DFT results

crystal & space group & case & method & result \\
\hline
ordered Ga$_2$GeSe$_{0.5}$S$_{0.5}$ & I-4 & - & SevenNet-0 (machine-learned potential) & shear modulus (VRH average) 10.73 GPa; Young's modulus (Voigt–Reuss–Hill average) 29.57 GPa; largest normal-mode wavenumber at the simulation cell's Brillouin-zone center 195.5 cm⁻¹; ΔH$_{mix}$ relative to Ga$_2$GeS (I-42d) and Ga$_2$GeSe (I-42d) 0.283 meV per atom; Hill-averaged Poisson ratio 0.379; isotropic aggregate V$_P$ 3.421 km/s \\
Sr$_2$CuNi$_3$Sb$_4$ & P-4m2 & - & r²SCAN+rVV10 & electronic density of states near the Fermi level (within about 0.4 eV) 0.486 states/eV per atom \\
ordered Zn$_{0.5}$Cd$_{0.5}$Se & Pmn2$_1$ & - & hybrid DFT (HSE06) & strong-absorption edge at α = 10 × 10⁴ cm⁻¹ 3.535 eV; real part of the complex refractive index at 193 nm 2.230; extinction coefficient at 193 nm 1.574 \\
Mn$_3$Si$_4$ (101) surface & I4/mmm & 8.5 Å film & r²SCAN+rVV10 & magnetic moment per atom 0.67 μ_B/atom \\